First-principles data

clean (0001) surface of ruthenium, pentakis(dimethylamido)tantalum adsorbed on a full inhibitor layer of acetylacetone (enol) (bound by Hacac → C5H7O2* + ½ H2; 2.5 per nm²), surface cell area 1.57 nm², p = 10 Pa | transition-state theory on r2SCAN+rVV10 (remark: not checked against measurements; with estimated vibrations) | log10 of the fractional coverage of physisorbed or chemisorbed intact molecules in equilibrium with the gas at 250 °C, not counting reactions -6.4
amorphous SiO2 surface with an OH density of 4.1 nm⁻², bis(tert-butylimido)bis(dimethylamido)molybdenum adsorbed on a full inhibitor layer of butylphosphonic acid (bound by BuPO3H2 + OH* → PC4H10O3* + H2O; 3.4 per nm²), less one molecule per cell,, surface cell area 1.45 nm², p = 10 Pa | transition-state theory on r2SCAN+rVV10 (remark: not checked against measurements; one patch of a glass that a learned potential made; the slab has a lower form; with estimated vibrations) | log10 of the fractional coverage of physisorbed or chemisorbed intact molecules in equilibrium with the gas at 250 °C, not counting reactions -7.0
clean (110) surface of tungsten, tetrakis(ethylmethylamido)hafnium adsorbed on a full inhibitor layer of aniline (bound by aniline → C6H6N* + ½ H2; 2.0 per nm²), surface cell area 1.48 nm², p = 10 Pa | transition-state theory on r2SCAN+rVV10 (remark: not checked against measurements; with estimated vibrations) | log10 of the fractional coverage of physisorbed or chemisorbed intact molecules in equilibrium with the gas at 250 °C, not counting reactions -6.2
β-Si3N4(0001) with 6.0 OH and 6.0 NH per nm², tricarbonyl(trimethylenemethane)ruthenium adsorbed on a full inhibitor layer of bis(dimethylamino)dimethylsilane (bound by SiMe2(NMe2)2 + H* → SiC4H12N* + C2H7N; 2.0 per nm²), 1.50 nm² cell, gas at 10 Pa | transition-state theory on r2SCAN+rVV10 (remark: not checked against measurements; the slab has a lower form; with estimated vibrations) | log10 of the fractional coverage of physisorbed or chemisorbed intact molecules in equilibrium with the gas at 250 °C, not counting reactions -10.9
clean (111) surface of copper, HfCl4 adsorbed on a full inhibitor layer of 3-hexyne (bound by hexyne → C6H9* + ½ H2; 2.7 per nm²), surface cell area 1.48 nm², p = 10 Pa | transition-state theory on r2SCAN+rVV10 (remark: not checked against measurements; the inhibitors move aside, over an unknown barrier; with estimated vibrations) | log10 of the fractional coverage of physisorbed or chemisorbed intact molecules in equilibrium with the gas at 250 °C, not counting reactions -4.0